According to HSE06, NiTi₂S₂Se₂ (space group C2/m) has a computed band gap of 0.00 eV. According to PBE+U, LiFeSe₂O₈ (space group C2/m) has a maximum site-projected spin moment of 4.330 μB. According to PBE, Ta2AsP (space group Imm2) (+2.25% uniaxial strain along [100], other dimensions held) has a mean nearest-neighbor separation of 2.584 Å, a shortest As–neighbor distance in the first coordination shell of 2.636 Å and a longest As bond length in the first coordination shell of 2.636 Å. According to GFN1-xTB (tight binding), AlB₃N₄ (space group Imm2) (at a pressure of 0.5 GPa) (remark: doubtful: it relaxed to a cell whose proportions differ from the given one's by over 8%) has a computed minimum direct energy gap of 1.525 eV.